formula; space group; system; functional; IP [eV]
Al2PSb; R3m; (11-20) surface, 6.2 Å film; DFT-r2SCAN; 5.28
Sn2GeSi; P21/m; (010) surface, 8.6 Å film, hydrogen-capped; WC; 4.44